Q: What does r²SCAN give for SbSi₂As₉Te₃Se₃ [R3, No. 146]?
A: The enthalpy of formation is -0.11 eV per atom.

Q: What does r²SCAN give for K₂BaGe₄B₁₄N₁₄ [P1, No. 1]?
A: The enthalpy of formation is -1.16 eV per atom.